DFT results

Q: What does transition-state theory on r²SCAN+rVV10 give for MoCl5 adsorbed on a full inhibitor layer of trimethoxy(propyl)silane (bound by Si(nPr)(OMe)3 + H* → SiC5H13O2* + CH4O; 2.0 per nm²), less one molecule per cell, on amorphous TiO2 with 4.1 OH/nm² (in-plane cell area 1.46 nm², pressure of the gas 10 Pa) (remark: not checked against measurements; one patch of a glass that a learned potential made; with estimated vibrations)?
A: The log10 of the equilibrium fractional coverage by the intact molecule, ignoring reactions (400 °C) is -2.9.

Task: estimate the transition-state theory on optB88-vdW//r²SCAN+rVV10 result for tricarbonyl(trimethylenemethane)ruthenium adsorbed on a full inhibitor layer of bis(dimethylamino)dimethylsilane (bound by SiMe2(NMe2)2 → SiC6H17N2* + ½ H2; 2.0 per nm²), less one molecule per cell, on clean Mo(110) surface (in-plane cell area 1.54 nm², pressure of the gas 10 Pa) (remark: not checked against measurements; the adsorbed molecule has taken so much charge that it has all but reacted; the inhibitors move aside, over an unknown barrier; with estimated vibrations).
Answer: log10 of the equilibrium fractional coverage by the intact molecule, ignoring reactions (250 °C) 0.0

Task: estimate the transition-state theory on optB88-vdW//r²SCAN+rVV10 result for Si3H8 adsorbed on dried amorphous SiO2, with strained, exposed Si and 1.4 free OH per nm² (1.45 nm² cell, gas at 10 Pa) (remark: not checked against measurements; one patch of a glass that a learned potential made; the slab has a lower form).
Answer: log10 of the equilibrium fractional coverage by the intact molecule, ignoring reactions (250 °C) -6.4

Task: estimate the transition-state theory on r²SCAN+rVV10 result for MoCl5 adsorbed on a full inhibitor layer of aniline (bound by aniline → C6H6N* + ½ H2; 4.5 per nm²), less one molecule per cell, on pristine TiN(100) (in-plane cell area 1.78 nm², pressure of the gas 10 Pa) (remark: not checked against measurements; the adsorbed precursor is ionized, so this holds only at about one per cell; with estimated vibrations).
Answer: log10 of the equilibrium fractional coverage by the intact molecule, ignoring reactions (400 °C) -1.5